Simulation summary

| crystal | space group | system | functional | remark | result |
|---|---|---|---|---|---|
| HfZrO4 | Pc | Au on Hf's site, net spin 0 μB at charge -1 and 1 μB at charge -2 | DD-r2SCAN | - | (2−/−) CTL above the VBM 3.24 eV; (2−/−) CTL below the CBM 3.09 eV |
| monoclinic ZrO₂ | P2₁/c | strontium replacing zirconium, M_tot = 2 μ_B at q = +2, M_tot = 1 μ_B at q = +1, metastable state at q = +1 | HSE06 | the same atoms are lower as another defect; the host itself traps this carrier about as well | (+/2+) CTL above the VBM 0.40 eV; (+/2+) CTL below the CBM 4.89 eV |
| cubic BN | - | vanadium replacing boron | G0W0 from r2SCAN + r2SCAN relaxation energies | less sure for a partly filled d or f shell; the host's gap may be too narrow; not converged with the cell's size; not checked against measurements | (+/2+) CTL above the VBM 0.91 eV |
| monoclinic HfO₂ | P2₁/c | defect pair of barium replacing hafnium and hydrogen in an interstitial position, M_tot = 0 μ_B at q = +1, M_tot = 1 μ_B at q = 0 | HISS | one charge is never the lowest (negative U); this method missed its lab check | (0/+) CTL above the VBM 2.08 eV; donor ionization energy (0/+) 4.50 eV |